When NiCuGaAl (F-43m) is calculated with r²SCAN, the unscreened plasma energy of free electrons is 7.48 eV, the lowest plasmon is 1.48 eV, the width of clear window above plasmon is 0.00 eV, the sunlight absorbed by an opaque piece is 35 %, the daylight through a 10 nm film is 17 % and the mean interband ε2 from 800 to 2500 nm is 3.1.
We ran r²SCAN on Ca₂Ni₂RhGe₂ (Pmma) and found that its unscreened plasma energy of free electrons is 2.44 eV, its least unscreened plasma energy over polarisations is 1.33 eV, its lowest plasmon is 13.70 eV, its plasmonic quality −ε1/ε2 at 633 nm is 0.27, its sunlight absorbed by an opaque piece is 42 % and its daylight through a 10 nm film is 32 %.
We ran r²SCAN on Sc₂Rh₃Si (P6₃/mmc) and found that its unscreened plasma energy of free electrons is 3.28 eV, its least unscreened plasma energy over polarisations is 2.41 eV, its lowest plasmon is 11.53 eV, its sunlight absorbed by an opaque piece is 40 %, its daylight through a 10 nm film is 16 % and its width of hyperbolic range is 0.00 eV.
We ran r²SCAN on LaGa₂ (I4₁/amd) and found that its unscreened plasma energy of free electrons is 3.82 eV, its least unscreened plasma energy over polarisations is 3.66 eV, its lowest plasmon is 13.06 eV, its sunlight absorbed by an opaque piece is 51 %, its daylight through a 10 nm film is 26 % and its width of hyperbolic range is 0.00 eV.